3.0×10²¹ cm⁻³ Mn-doped SiC (polytype 4H, P63mc, Si-site dopant fraction 6.25%), periodic array of neutral dopants, site beside 4 C (quasi-cubic), at the undoped r2SCAN lattice, site symmetry 3m, no spin-orbit coupling by r²SCAN (remark: not checked against measurements; another form is close in energy, and other methods may prefer it) => net magnetic moment per dopant 3 Bohr magnetons, site-projected magnetic moment of Mn 3.04 Bohr magnetons, local magnetic moment on the neighbors of Mn -0.31 Bohr magnetons
rutile GeO2:Mo (P42/mnm) with Mo_Ge on 6.25% of Ge sites, 2.2×10²¹ cm⁻³, periodic array of neutral dopants, at the undoped r2SCAN lattice, no spin-orbit coupling by TASK on r2SCAN geometries (remark: not checked against measurements) => net magnetic moment per dopant 2 Bohr magnetons, site-projected magnetic moment of Mo 1.78 Bohr magnetons, local magnetic moment on the neighbors of Mo -0.07 Bohr magnetons
HfS2 (P-3m1) with As on 2.08% of the S sites (6.2×10²⁰ cm⁻³), bulk layered crystal, periodic array of neutral dopants, at the undoped r2SCAN+rVV10 lattice, no spin-orbit coupling by r2SCAN on r2SCAN+rVV10 geometries (remark: not checked against measurements) => net magnetic moment per dopant 1 Bohr magnetons, site-projected magnetic moment of As 0.28 Bohr magnetons, local magnetic moment on the neighbors of As 0.05 Bohr magnetons
Ga-doped ZnSe (F-43m, 6.25% of Zn sites substituted, 1.4×10²¹ cm⁻³), periodic array of neutral dopants, at the undoped r2SCAN lattice, no spin-orbit coupling by r²SCAN (remark: not checked against measurements; its carriers are neither clearly free nor bound) => net magnetic moment per dopant 0.87 Bohr magnetons, site-projected magnetic moment of Ga 0.24 Bohr magnetons, local magnetic moment on the neighbors of Ga 0.30 Bohr magnetons